HSE06 hybrid DFT predicts that CaVO2 (space group Fd-3m) has a computed band gap of 2.71 eV.
r2SCAN meta-GGA predicts that the (100) surface of V4Rh (space group C2/m, No. 12) has a surface energy of 2.85 J/m2.
HSE06 hybrid DFT gives AgGa3As2Se2 (space group P-4m2, No. 115) a computed least direct gap of 0.94 eV.
r²SCAN+rVV10 predicts that PtIn2Te5 (space group Pmma, No. 51) has a density of 6.76 g/cm³, an energy above competing phases of 162 meV/atom, a cohesive energy of 3.25 eV/atom and a states at Fermi level of 0.26 per eV per atom.
r²SCAN+rVV10 gives Ge5OSe4 (space group P21/m, No. 11) a net moment of 0.00 μB/atom.
r²SCAN+rVV10 predicts that KCu2Cl4F (space group P-1) has a volume of 20.5 Å³/atom.
HSE06 hybrid DFT predicts that SbO2F (space group P21/c, No. 14) has a computed band gap of 3.22 eV.
HSE06 hybrid DFT gives Bi2O3 (space group P63mc, No. 186) a computed band gap of 2.45 eV. In the lab, Bi2O3 (α, monoclinic, P21/c) shows a band gap of 2.85 eV.
r²SCAN+rVV10 predicts that Tl3SrBiTe4 (space group Cm, No. 8) has an energy of formation of -0.63 eV/atom.
diffusion Monte Carlo on cohesion (with LDA's fixed nodes) gives Sr3AsP (space group R3c) a cohesive energy by diffusion Monte Carlo of 3.42 eV per atom.
r2SCAN meta-GGA gives Sr5ZnP4 (space group Pmmn) (no spin) a volume of 28.0 Å³/atom.
r2SCAN meta-GGA predicts that Fe3Co3Zn2 (space group R-3m, No. 166) has a net moment of 1.70 μB/atom.